Calculated properties

A freestanding (100) thin film (t = 0.77 nm) of iridium (Fm-3m) (4 atomic layers thick, top surface covered by an ordered hydrogen overlayer at 6.7 atoms nm⁻², T = 300 K, current ∥ [001]) was studied in PBEsol on rescaled r²SCAN geometries (remark: not checked against measurements), where its G_ball/W (ΔE_F = -0.2 eV) equals 18.8 G₀/nm, its G_ball/W (ΔE_F = -0.1 eV) equals 19.0 G₀/nm, its G_ball/W (ΔE_F = +0.1 eV) equals 16.3 G₀/nm and its G_ball/W (ΔE_F = +0.2 eV) equals 15.8 G₀/nm.
Within DFT-r2SCAN, a freestanding (100) thin film (t = 1.1 nm) of molybdenum (Im-3m) (7 atomic layers thick, top surface covered by an ordered nitrogen overlayer at 10.1 atoms nm⁻², T = 300 K, current ∥ [011]) (remark: not checked against measurements; magnetic here, unlike the bulk, perhaps spuriously; another spin state competes) is found to have a G_ball/W (ΔE_F = -0.2 eV) of 11.1 G₀/nm, a G_ball/W (ΔE_F = -0.1 eV) of 11.3 G₀/nm, a G_ball/W (ΔE_F = +0.1 eV) of 11.7 G₀/nm and a G_ball/W (ΔE_F = +0.2 eV) of 11.1 G₀/nm.
Within RPBE on rescaled r²SCAN geometries, a freestanding (100) thin film (t = 1.1 nm) of copper dialuminide (I4/mcm) (11 atomic layers, symmetric Al termination, as-cut d_12 = 1.09 Å to the subsurface Al layer, T = 300 K, I ∥ [001]) (remark: not checked against measurements) is found to have a ballistic conductance normalised to width of 14.5 G₀/nm, a ballistic conductance per unit cross-sectional area of 1.00 ×10¹⁵ S/m², a ratio of ballistic conductance per cross-sectional area to that of the bulk of 0.886 and a conductivity relative to bulk at the same constant relaxation time of 0.764.
A freestanding (10-10) thin film (t = 0.7 nm) of ruthenium (P6₃/mmc) (atomic layers: 6, termination: Ru on both faces, cut 0.78 Å above the adjacent layer, top-face adsorbate: ordered Cl, 8.7 at./nm², temperature: 300 K, transport direction: [1-210]) was studied in DFT-r2SCAN (remark: not checked against measurements; magnetic here, unlike the bulk, perhaps spuriously; functionals differ widely on its moments; the adsorbed atoms are so close that they probably repel and overlap), where its ballistic conductance normalised to width equals 12.3 G₀/nm, its ballistic conductance per unit cross-sectional area equals 1.35 ×10¹⁵ S/m², its ratio of ballistic conductance per cross-sectional area to that of the bulk equals 0.928, its conductivity relative to bulk at the same constant relaxation time equals 0.616, its ratio of majority-spin to total ballistic conductance equals 47 % and its ballistic conductance relative to the clean film along the same crystal direction equals 0.833.
A freestanding (110) thin film (t = 1.24 nm) of ruthenium monosilicide (Pm-3m) (thickness 6 ML, temperature 300 K, current direction [001]) was studied in PBEsol + non-self-consistent spin-orbit coupling on rescaled r²SCAN geometries (remark: not checked against measurements), where its ballistic conductance normalised to width equals 11.4 G₀/nm, its ballistic conductance per unit cross-sectional area equals 0.717 ×10¹⁵ S/m², its ratio of ballistic conductance per cross-sectional area to that of the bulk equals 1.63 and its conductivity relative to bulk at the same constant relaxation time equals 1.19.
Within PBEsol on rescaled r²SCAN geometries, a freestanding (001) thin film (t = 0.78 nm) of molybdenum disilicide (I4/mmm) (6-atomic-layer slab, both surfaces Si-terminated, unrelaxed spacing of 1.29 Å to the subsurface Mo layer, ordered F adlayer (9.7 atoms/nm²) on the top surface, T = 300 K, transport along [010]) (remark: not checked against measurements) is found to have a ballistic conductance normalised to width of 5.98 G₀/nm, a ballistic conductance per unit cross-sectional area of 0.594 ×10¹⁵ S/m², a ratio of ballistic conductance per cross-sectional area to that of the bulk of 5.04 and a conductivity relative to bulk at the same constant relaxation time of 3.22.
A free-standing 1.75 nm thick (110) film of Rh (Fm-3m) (13 atomic layers, 300 K, current along [1-10]) was studied in RPBE on rescaled r²SCAN geometries (remark: not checked against measurements; functionals differ widely on its moments), where its ballistic conductance normalised to width equals 36.8 G₀/nm, its ballistic conductance per unit cross-sectional area equals 1.61 ×10¹⁵ S/m², its ratio of ballistic conductance per cross-sectional area to that of the bulk equals 0.712 and its conductivity relative to bulk at the same constant relaxation time equals 0.554.
A freestanding (111) thin film (t = 0.82 nm) of cobalt disilicide (Fm-3m) (8 atomic layers, symmetric Si termination, as-cut d_12 = 1.53 Å to the subsurface Si layer, T = 300 K, I ∥ [10-1]) was studied in RPBE on rescaled r²SCAN geometries (remark: not checked against measurements), where its ballistic conductance normalised to width equals 6.21 G₀/nm, its ballistic conductance per unit cross-sectional area equals 0.581 ×10¹⁵ S/m², its ratio of ballistic conductance per cross-sectional area to that of the bulk equals 0.742 and its conductivity relative to bulk at the same constant relaxation time equals 0.668.